Task: estimate the r2SCAN+rVV10 result for beta-GaSe.
Answer: elongation of the crystal's equilibrium form 1, equilibrium crystal shape (ECS) flatness 5.67, surface area fraction of the dominant form on the equilibrium crystal shape 72 %, Wulff-shape surface energy Σγ_hkl A_hkl/ΣA_hkl 0.30 J/m2, formation energy E_f of 5 nm NPs -0.584 eV/atom and equilibrium morphology sphericity 0.60

Task: estimate the r2SCAN result for BaAs2P [No. 12].
Answer: V/N 27 Å³/atom

Q: What does r2SCAN+rVV10 give for Na2Te2O7 [No. 74]?
A: The ρ is 5.06 g/cm³, the energy above the convex hull of competing phases is -52 meV per atom and the cohesive energy per atom is 3.91 eV/atom.

Task: estimate the r2SCAN+DMFT at 600 K with a fixed double counting result for Co9Si4B2 [I-42m] (double counting: fixed, kelvin: 600).
Answer: magnetic-ion share of the DMFT DOS at the gap edge where that share is smaller (0 if gapless or if a wide band sets the gap) 0.00 %

Q: What does r2SCAN+rVV10 give for CuHg24Cd7Se32 [Cm]?
A: The modulus of elasticity in shear is 11 GPa and the tensile modulus is 32 GPa.

Task: estimate the r2SCAN result for VNi2Ir [No. 139].
Answer: net magnetization 0.3 μB per atom

Q: What does r2SCAN give for Hf2Ni4Cu3(130) [No. 12] (nonmagnetic calculation)?
A: The surface energy σ is 2.2 J/m2.

Task: estimate the r2SCAN result for Sc4Co3Ru [No. 123].
Answer: V/N 16 Å³/atom

Task: estimate the r2SCAN result for Ti3Tc2Pd [No. 123].
Answer: net magnetization 0.0 μB per atom

Task: estimate the HSE06+D3 result for Pd4Te3Br4 [No. 2].
Answer: theoretical minimum direct band gap 1.51 eV, theoretical band gap with SOC 1.35 eV, ρ 6.71 g/cm³ and energy above the convex hull of competing phases 16 meV per atom

Q: What does r2SCAN give for L10 NiPt(100) [No. 123]?
A: The workfunction is 4.8 eV.

Q: What does r2SCAN give for YCu2Si2 [No. 139]?
A: The net magnetization is 0.0 μB per atom.

Q: What does HSE06 give for Cs2SmF5 [No. 62] (remark: 4f levels left out)?
A: The theoretical minimum direct band gap is 8.64 eV.

Q: What does HSE06 give for CuHg2InS4 [No. 82]?
A: The theoretical minimum direct band gap is 0.69 eV.

Task: estimate the derived from a search for surface states (r2SCAN) result for Cu2GaAlS4 [No. 82] (remark: may differ on a face or cut of like energy).
Answer: fraction of the bulk semilocal band gap retained at the surface 100 %

Q: What does r2SCAN, with faces that a learned potential relaxed and DFT didn't give for Ba3Co10O17 [No. 166]?
A: The nanoparticle formation energy ΔEf at a size of 5 nm, using slab models relaxed only with a machine-learned interatomic potential is -1.544 eV/atom.

Task: estimate the r2SCAN+rVV10 result for La11Rh4In9 [No. 65].
Answer: heat of formation -0.8 eV/atom

Q: What does r2SCAN give for the (112) surface of Hf2Ni2Pd [I4/mmm] (no spin)?
A: The workfunction is 3.8 eV.

Task: estimate the r2SCAN+rVV10 result for CdIn2SiAs4 [No. 121].
Answer: K0 65 GPa

Task: estimate the derived from the study of a defect (r2SCAN, against HSE06's band edges), and from the study of self-trapping (r2SCAN, with the carrier's self-interaction removed) result for Ca5Ga6O14 [Cmc21].
Answer: energy change on substituting a proton for a hole -1.41 eV

Task: estimate the PBEsol result for Nb6RhAu(201) [No. 200].
Answer: surface energy σ 2.7 J/m2

Q: What does r2SCAN+rVV10 give for mitrofanovite Pt3Te4 [R-3m]?
A: The lowest E_f (antisite pair) is 2.60 eV.

Q: What does r2SCAN give for a dilute Dy solute in hexagonal WC [P-6m2]?
A: The W-site substitutional solution enthalpy of Dy is 3.54 eV, the E_sol(Dy_W) at the solubility limit is 4.84 eV, the misfit volume of substitutional dysprosium on the tungsten sublattice is 7.9 Å³ and the Eb(Dy_W–vacancy) is 1.30 eV.

Task: estimate the HSE06 result for RbSmSe2 [No. 166] (remark: 4f levels left out).
Answer: theoretical minimum direct band gap 3.34 eV and theoretical band gap with SOC 2.50 eV

Q: What does r2SCAN give for MnCo5Ga2 [No. 123]?
A: The modulus of elasticity in shear is 90 GPa and the tensile modulus is 233 GPa.

Task: estimate the r2SCAN+rVV10 result for Mg2GaSbN4 [No. 7].
Answer: modulus of elasticity in shear 74 GPa and tensile modulus 191 GPa

Q: What does rev-vdW-DF2 give for beta-As2Te3 [No. 166]?
A: The ρ is 6.26 g/cm³ and the energy above the convex hull of competing phases is -5 meV per atom.
As measured, As2Te3 (monoclinic, C2/m) has a density of 6 g/cm³ (single crystal, 293 K).

Task: estimate the r2SCAN result for Sr8Pa3IrF44 [No. 1].
Answer: K0 28 GPa

Task: estimate the r2SCAN+rVV10 result for Na4SiSe4 [Pnma].
Answer: net magnetization 0.0 μB per atom

Task: estimate the HSE06 result for Cd(SH)Br [No. 186].
Answer: theoretical minimum direct band gap 3.69 eV and theoretical band gap with SOC 3.61 eV

Task: estimate the r2SCANh result for La2Sn2O7 [No. 227].
Answer: V/N 14 Å³/atom

Task: estimate the r2SCAN result for ZrNiSi2 [No. 55].
Answer: K0 164 GPa